Simulation summary

Crystal	Symmetry	System	Method	Remark	Result
Ca7B2	R-3	-	r2SCAN	-	calculated energy band gap 0.00 eV
NiGaF5	C2/c	-	r2SCAN+U	-	D_calc 4.55 g/cc; energy relative to competing phases 79 meV per atom
MnFe2Pd	P4/mmm	-	r2SCAN	-	magnetic moment per atom 1.43 μB/atom
AgNiPS4	P-1	-	r2SCAN+rVV10	-	average volume per atom 19.9 Å3/atom
MgTi3O4	Pm-3m	-	r2SCAN+U	-	largest local moment 1.24 Bohr magnetons; net magnetization 0.00 T; energy by which FM order is favored over the best competing order -178 meV per magnetic atom
ZnSnSiO5	Pnna	-	r2SCAN+rVV10	-	average volume per atom 13.5 Å3/atom
K3Ni3GeTa3O17	P3m1	-	r2SCAN	-	calculated band gap volume deformation potential -2.40 eV; pressure derivative of the band gap 12.2 meV per GPa; calculated change in the minimum direct gap per unit volumetric strain -1.70 eV
BiCu2InTe4	R-3m	-	r2SCAN+rVV10	-	average volume per atom 25.4 Å3/atom
RbN	Immm	-	r2SCAN	-	largest local moment 0.30 Bohr magnetons; net magnetization 0.00 T; energy by which FM order is favored over the best competing order -23 meV per magnetic atom
AgGaTeI2	Cm	-	r2SCAN+rVV10	-	average volume per atom 33.8 Å3/atom
Rb4AgCuAuF11	P4_2/mmc	-	r2SCAN+U	the magnetic order is undecided	magnetic moment per atom 0.06 μB/atom
CdGeN2	I-42d	light: 520, lifetime: 1, gap: G0W0, bands: semilocal	a photovoltaic cell's simulation (drift-diffusion, with G0W0's gap and AMSET on r2SCAN's bands)	-	monochromatic cell efficiency η at 520 nm 54.4 %; open-circuit voltage (V_OC) at a laser wavelength of 520 nm 1.65 V; J_sc/P_in (520 nm laser) 395 mA/W; fill factor (FF) under a 520 nm laser 83 %
NaSb	P2_1/c	(100)-oriented surface	r2SCAN+rVV10	-	surface energy 0.26 J/m2
Sc2Mg3Co3	P-3m1	-	r2SCAN	the magnetic order is undecided	magnetic moment per atom 0.40 μB/atom
NaInSnO4	P4_122	-	HSE06	-	magnetic moment per atom 0.00 μB/atom
Sr2Fe5Pt12	R-3m	-	r2SCAN	-	largest local moment 3.30 Bohr magnetons; net magnetization 0.71 T; modulus of the electron spin polarization P(E_F) 58 %; energy by which FM order is favored over the best competing order 27 meV per magnetic atom